Simulation summary

At the PET-MAD, anharmonic (SCPH), static frequency at 300 K, on a structure that the potential relaxed and DFT didn't level, Ag2MoO4 (Fd-3m, #227) (temperature: 300) shows a static frequency of the lowest-lying zone-centre optic mode at 300 K by SCPH with a machine-learning interatomic potential of 53 cm-1.
According to r²SCAN, the (001) surface plane of bridgmanite (MgO3Si) (Pnma, #62) has a surface energy of 1.1 J m⁻².
According to PBEsol, with the gap widened to HSE06's, ordered ZnSn0.5Si0.5P2 (I-4, #82) has an ε∞ (scissor-corrected to the HSE06 gap) of 9.8 and a total (electronic + ionic) dielectric constant with the gap shifted to that of HSE06 of 11.9.
At the an independent-particle absorption spectrum (r2SCAN+D4, shifted to HSE06's gap) level, Y2Te3 (Fddd) shows a calculated energy of the absorption threshold above the fundamental gap of 0.88 eV, a birefringence (λ = 589 nm) of 0.061 and a refractive index n (λ = 589 nm) of 3.54.